Simulation summary

Formula, Symmetry, Theory, Remark, Result
ordered ZnSe0.25Te0.75, P4/mmm, r2SCAN meta-GGA, -, cell volume per atom 22.5 Å³/atom
Ba2ZrMnO6, Fm-3m, AM05+U+SOC, not the ground state, magnetization M 0.30 Bohr magnetons per atom
HfZrV2Sn2, Cmcm, DFT (PBEsol), -, E_f -0.28 eV/atom
LiFeZrSnO6, R3, WC, not the ground state; doubtful, harmonic average of the effective mass of holes over crystal directions 2.401 m_e